Compound	Symmetry	System	Theory	Remark	Result
Ti3Ni13	P-6m2	Co substituting for Ni (next to 8 Ni and 4 Ti), 1 in 39	optPBE-vdW	doubtful: it includes the strain energy of another functional's geometry	substitution energy E_sub 0.34 eV
La2NiIn10	I4/mmm	neutral In-on-La antisite defect, 26-atom simulation cell	optPBE-vdW	doubtful	N(E) within ~0.4 eV of EF 0.412 states/eV per atom
FePd2Pt2	Cm	-	LDA+SOC	-	total magnetic moment per atom 0.79 μ_B/atom
AgS2	Cc	neutral vacant S site (site 4 of 4), 36-atom simulation cell	SCAN0	-	theoretical largest energy gap near the Fermi level 2.981 eV; theoretical highest occupied to lowest unoccupied eigenvalue gap 2.981 eV